First-principles data

HSE06 gives the neutral V_Se defect (next to 3 Al) in a sheet of indium aluminum selenide InAlSe₃ (periodic cell with 45 atoms) (remark: doubtful) an ionisation energy of 6.81 eV. HSE06+D3 gives a sheet of InGaSTe (P-3m1) (1 layer) (remark: doubtful) an ionisation energy of 5.43 eV. HSE06 predicts that the In₂Al₂N₃P(11-20) surface (#156) (5.1-Å-thick slab) has an ionisation energy of 5.51 eV. HISS gives the P_S defect (site 2 of 5) in a sheet of zirconium tin sulfide ZrSn₄S₁₀ (1-in-20 replacement) (remark: doubtful) an ionisation energy of 7.11 eV. optB88-vdW predicts that the (110) surface of MgCuP (F-43m) (6.1 Å film) has an ionisation energy of 3.98 eV. TASK gives a free-standing 2D crystal of GeO (#31) (1L) an ionisation energy of 6.17 eV. mTASK gives the (100) surface of calcium aluminum selenide CaAl₂Se₄ (#97) (7.4-Å-thick slab) an ionisation energy of 6.69 eV. r2SCAN gives the Rb₂PdF₃Br(110) surface (#38) (7.2-Å-thick slab) (remark: doubtful: the cells may differ in a second way, such as a distortion that only some of them made, so their differences needn't come from the stated change) an ionisation energy of 5.12 eV. r2SCAN gives the (010) surface of calcium aluminum oxide CaAl₂O₄ (#11) (7.5-Å-thick slab) an ionisation energy of 5.59 eV. PBEsol gives the (110) surface of calcium vanadium oxide CaV₂O₆ (#15) (14.0-Å-thick slab) an ionisation energy of 6.85 eV. HSE03 predicts that a free-standing 2D crystal of zinc molybdenum fluoride ZnMoF₆ (#12) (2 ML) has an ionisation energy of 7.63 eV. HISS predicts that the neutral Cl_Au defect in a sheet of silver gold chloride AgAuCl₄ (periodic cell with 36 atoms) has an ionisation energy of 8.41 eV. HSEsol predicts that the (010) surface of titanium vanadium oxide TiVO₄ (#44) (5.6-Å-thick slab) has an ionisation energy of 6.14 eV. PBEsol+D3(BJ) predicts that the SiGeO₄(010) surface (#65) (6.1-Å-thick slab) has an ionisation energy of 8.01 eV. TM predicts that the B₅As₃Sb₂(100) surface (#5) (7.8-Å-thick slab) has an ionisation energy of 5.15 eV. r2SCAN gives the neutral V_Zr defect in a sheet of ZrS₂Br₂ (periodic cell with 30 atoms) an ionisation energy of 6.34 eV. HISS+SOC gives the CdZn₃S₂Te₂(11-20) surface (#156) (10.3-Å-thick slab) an ionisation energy of 5.92 eV. MS-B86bl gives a free-standing 2D crystal of copper tin chloride Cu₂SnCl₆ an ionisation energy of 5.74 eV. PBEsol predicts that the (11-20) surface of zinc selenide ZnSe (#160) (6.0-Å-thick slab) has an ionisation energy of 5.79 eV. As measured, ZnSe (phase not stated) has an ionisation energy of 6.82 eV (photothreshold). r2SCAN predicts that the (110) surface of lutetium tantalum oxide LuTaO₄ (#12) (11.3-Å-thick slab) has an ionisation energy of 6.84 eV. r2SCAN gives the (100) surface of CdZn2O3 (I-4m2) (9.9 Å film) an ionisation energy of 5.80 eV. mTASK gives the (11-20) surface of lithium gold hydride LiAuH₂ (#166) (14.1-Å-thick slab) an ionisation energy of 4.77 eV. r2SCAN+SOC predicts that the CsHSe(100) surface (#11) (9.5-Å-thick slab) has an ionisation energy of 4.26 eV. HSE06 predicts that the (100) surface of mercury zinc telluride Hg₃Zn₂Te₅ (#44) (6.7-Å-thick slab) has an ionisation energy of 5.49 eV.